Calculations on La$_{3}$SiO$_{2}$N$_{3}$ (Fmm2) with HSE06 yield a magnetic moment per atom of 0.00 μB/atom. Calculations on BaIn$_{4}$Se$_{7}$ (Pmn2$_{1}$) with HSE06 yield a magnetic moment per atom of 0.00 μB/atom. Calculations on half-Heusler MgCuBi with r²SCAN yield a magnetic moment per atom of 0.00 μB/atom. Calculations on ZnCrO(PO$_{4}$) (C2/c) with HSE06 yield a magnetic moment per atom of 0.00 μB/atom. With r²SCAN, we obtain for Ti2VC3 (P-3m1) a magnetic moment per atom of 0.00 μB/atom. With PBEsol, we obtain for YCo4B (P6/mmm) a magnetic moment per atom of 0.57 μB/atom. Experiment gives YCo4B (P6/mmm) a saturation moment per atom of 0.442 μB (CeCo4B type, 4.2 K). Calculations on Ni9O10 (P-1) with r²SCAN yield a magnetic moment per atom of 0.00 μB/atom. With r²SCAN, we obtain for LiY$_{12}$Co$_{6}$ (Im$\bar{3}$) (remark: the magnetic order is undecided) a magnetic moment per atom of 0.01 μB/atom.